[GW (G0W0 from r²SCAN)] Hf₂S₃Se [Pm], 2D form, 1-layer slab: calculated band gap = 2.47 eV
[HSE] V₁₁Pt (001) [Immm], 12.4 Å slab: calculated band gap = 0.00 eV
[r²SCAN] Ta₂CrS₆ [P3̄1m]: calculated band gap = 0.00 eV
[HSE] Sc₂AsS (112̄0) [R3̄m], 3.7 Å slab: calculated band gap = 0.00 eV
[revPBE0] Cd₃Zn₃S₂Se₄ [Pm]: calculated band gap = 2.50 eV
[HSE] NbRh (100) [Pmma], 20.4 Å slab: calculated band gap = 0.00 eV [experiment: bulk NbRh (phase not stated): band gap = 0 eV (a metal, no gap)]
[r²SCAN+SOC] SrAu₂Cu (101̄0) [R3̄m], 7.7 Å slab: calculated band gap = 0.00 eV
[r²SCAN+rVV10] LaTa₂Fe₃ (110) [P4/mmm], 6.4 Å slab: calculated band gap = 0.00 eV
[mBEEF] Hf₃Ti₂N₅ (001) [I4/mmm], 11.0 Å slab: calculated band gap = 0.00 eV
[r²SCAN] BaPdGe2 [R-3m], (11-20) surface, 8.6 Å film: calculated band gap = 0.00 eV
[r²SCAN] CsScGeBr₆ [P312]: calculated band gap = 3.05 eV
[WC] TlHBr₂, film with its surfaces parallel to the (100) planes, approximately 7 Å thick, indexed in the ordered unit cell, with I on the outermost Br sites: calculated band gap = 2.54 eV
[r²SCAN] Fe5Co3 [I4/mmm], (100) surface, 4.0 Å film: calculated band gap = 0.00 eV
[HSE06+D3(BJ)] InBi₂Te₄ [R3̄m], 2D form, 2 layers thick: calculated band gap = 0.00 eV
[HSE12s] Ag₁₂Al₅Ga [P6̄2m]: calculated band gap = 0.00 eV
[MVS] In3GaTe2Se2 [Pm], sheet, 2 layers: calculated band gap = 1.72 eV
[HISS] K2NiO2 [I4/mmm], (110) surface, 11.1 Å film: calculated band gap = 4.85 eV
[HSE12s] Pd3CuZn [Cmcm], (110) surface, 7.9 Å film: calculated band gap = 0.00 eV
[rev-vdW-DF2] NaRhSe₂ [R3̄m]: calculated band gap = 0.55 eV
[HISS] Cu2SnSSe2 [Cmc21], (110) surface, 17.6 Å film: calculated band gap = 1.20 eV
[HSE12] PdGeS₃ [Cmc2₁], 2D form, 1-layer slab: calculated band gap = 2.27 eV
[HSE] WAl, film with its surfaces parallel to the (001) planes, ≈12-Å-thick layer, film plane {100} in the underlying cubic frame: calculated band gap = 0.00 eV
[r²SCAN+SOC] Sc₃Ru₂Al (101) [P4/mmm], 9.2 Å slab: calculated band gap = 0.00 eV
[GGA-PBEsol] FeRhS4 [P21/c]: calculated band gap = 0.00 eV
[HSE] LaNi4Ge2 [I4/mcm]: calculated band gap = 0.00 eV
[HISS] LaYAgCu [P4mm]: calculated band gap = 0.00 eV
[r²SCAN] Hf₄NbMoC₅N [P1]: calculated band gap = 0.00 eV
[sX-LDA] Cu₂SiO₃ [Cmc2₁]: calculated band gap = 3.15 eV
[HSE] AuCuZn2 [Pmmn]: calculated band gap = 0.00 eV
[HSE] YAuSi (001) [Pnma], 3.9 Å slab: calculated band gap = 0.00 eV
[TPSSh] Li₂YLuS₄ [I4̄m2]: calculated band gap = 2.56 eV
[HSEsol] Y₃Sc₂ [R3̄m]: calculated band gap = 0.00 eV